{"compound": "silver zinc lead oxide Ag2ZnPbO4", "space_group": "I-4, no. 82", "method": "GGA-PBEsol", "volume [Å³ per atom]": 15.3}
{"compound": "hafnium vanadium carbide Hf3VC4", "space_group": "Pmmm, no. 47", "method": "GGA-PBEsol", "remark": "without LO-TO splitting", "highest zone-center phonon frequency [cm⁻¹]": 717}